DFT results

hexagonal B2NP in P-6m2
functional: LDA
lowest ω_opt(Γ) (< 0 if imaginary): -223.2 cm^-1

HfS2, nanosheet, biaxial strain ε_∥ = +1.5%
functional: PBE
lowest ω_opt(Γ) (< 0 if imaginary): 137.8 cm^-1

cubic LiRh2As in Fm-3m
functional: optB88-vdW
lowest ω_opt(Γ) (< 0 if imaginary): 156.6 cm^-1

cubic PbTiO3, relaxed from Pm-3m
functional: PBEsol
lowest ω_opt(Γ) (< 0 if imaginary): -147.9 cm^-1
direction-averaged optical dielectric constant: 8.637
static refractive index n(0) averaged over directions: 2.939
birefringence (n_e − n_o): 0.000
measured: PbTiO3 (P4mm): electronic permittivity 6.25, refractive index 2.668 (ceramic, at 633 nm)

orthorhombic Li2CrO4 in Cmcm
functional: PBEsol
lowest ω_opt(Γ) (< 0 if imaginary): 91.80 cm^-1

monoclinic Mg5HgO6 in P2/m
functional: MACE-MPA-0 (machine-learned potential)
lowest ω_opt(Γ) (< 0 if imaginary): 74.82 cm^-1

orthorhombic NbWAl6 in Cmmm
functional: PBEsol
lowest ω_opt(Γ) (< 0 if imaginary): 75.06 cm^-1

tetragonal Pb3MgO4 in P4/mmm
functional: r2SCAN
lowest ω_opt(Γ) (< 0 if imaginary): -353.3 cm^-1

tetragonal Zn4CdSeTe4 in P4mm
functional: PET-MAD-S 1.6 (machine-learned potential)
lowest ω_opt(Γ) (< 0 if imaginary): -49.16 cm^-1

hcp Ru in P63/mmc, -1% biaxial strain in the (0001) plane
functional: optB88-vdW
lowest ω_opt(Γ) (< 0 if imaginary): 186.7 cm^-1

ZrPI, nanosheet, biaxial strain ε_∥ = +2%
functional: r2SCAN
lowest ω_opt(Γ) (< 0 if imaginary): 80.43 cm^-1

orthorhombic MoRu2IrO8 in Cmm2
functional: PET-OMat-S (machine-learned potential)
lowest ω_opt(Γ) (< 0 if imaginary): 173.2 cm^-1

tetragonal BaTiO3, biaxially strained by -0.75% in the (001) plane
functional: PBE
remark: doubtful
lowest ω_opt(Γ) (< 0 if imaginary): -54.21 cm^-1

tetragonal Sr2SnTiO6 in I4/m
functional: MACE-MPA-0 (machine-learned potential)
lowest ω_opt(Γ) (< 0 if imaginary): -43.68 cm^-1

H2TaNbO6 in R-3
functional: MACE-MPA-0 (machine-learned potential)
lowest ω_opt(Γ) (< 0 if imaginary): -1338 cm^-1

tetragonal Ni3Ag3Sb2 in P4mm
functional: MACE-MPA-0 (machine-learned potential)
lowest ω_opt(Γ) (< 0 if imaginary): 41.83 cm^-1

tetragonal Na3NbO8 in I-42m
functional: SevenNet-l3i5 (machine-learned potential)
lowest ω_opt(Γ) (< 0 if imaginary): -51.03 cm^-1

orthorhombic HfSiO4 in Cmmm, biaxially strained by +2.4% in the (001) plane
functional: PET-MAD-S 1.6 (machine-learned potential)
lowest ω_opt(Γ) (< 0 if imaginary): 168.6 cm^-1

hexagonal MnCo3 in P-6m2
functional: PBEsol
remark: doubtful
lowest ω_opt(Γ) (< 0 if imaginary): 133.8 cm^-1

trigonal ZrTiS4 in P-3m1, applied [0001]–[1-100] shear of +3.6%
functional: PBE+D3(BJ)
lowest ω_opt(Γ) (< 0 if imaginary): 34.05 cm^-1

trigonal Al3SbAs2 in P3m1, applied [11-20]–[1-100] shear of +6.75%
functional: PBE
lowest ω_opt(Γ) (< 0 if imaginary): 50.89 cm^-1

tetragonal Cs2PdI6 in I4/mmm, biaxially strained by +1% in the (001) plane
functional: PBEsol
lowest ω_opt(Γ) (< 0 if imaginary): 13.89 cm^-1

tetragonal KRbH2 in P4/mmm
functional: PBE
lowest ω_opt(Γ) (< 0 if imaginary): 30.64 cm^-1
direction-averaged optical dielectric constant: 3.154
static refractive index n(0) averaged over directions: 1.776
birefringence (n_e − n_o): -0.003

2H-Ag
functional: GFN1-xTB (tight binding)
lowest ω_opt(Γ) (< 0 if imaginary): 64.17 cm^-1